Calculated properties

r2SCAN+SOC gives PtGeTe [P2_13] (remark: doubtful: it includes the strain energy of another functional's geometry) a formation energy from the elements of -0.46 eV/atom.
LDA gives Cd6Te5Se [I222] (remark: doubtful: it includes the strain energy of another functional's geometry) a formation energy from the elements of -0.31 eV/atom.
PBEsol predicts that NbVSi [Pnma] has a formation energy from the elements of -0.70 eV/atom.
r2SCAN predicts that Fe2Sc4Si3Ge [Cm] has a formation energy from the elements of -0.63 eV/atom.
vdW-DF2 predicts that La8Al2Sb2Se3S [C2/m] (remark: doubtful: it includes the strain energy of another functional's geometry) has a formation energy from the elements of -1.39 eV/atom.
vdW-DF-C09 predicts that Pb2Ge5Se5Te2 [Imm2] (remark: doubtful: it includes the strain energy of another functional's geometry) has a formation energy from the elements of -0.28 eV/atom.
WC predicts that CsHO [Pnma] (remark: doubtful: it includes the strain energy of another functional's geometry) has a formation energy from the elements of -1.46 eV/atom. In the lab, CsHO (Cmcm) shows a formation enthalpy of -97.2 kcal/mol (298 K).
r2SCAN predicts that Na5RuO4 [C2/m] has a formation energy from the elements of -1.47 eV/atom.